Simulation summary

Calculations on the 119Sn Mössbauer spectrum of NdAgSn (#186) with DFT (r2SCAN) yield a Sn Mössbauer shift δ (w.r.t. CaSnO₃ or SnO₂) of 1.78 mm/s, a quadrupolar splitting for Sn of -0.49 mm/s, a main component Vzz of the EFG tensor at Sn of 5.90 ×10²¹ V/m² and an EFG asymmetry (Sn) of 0.00.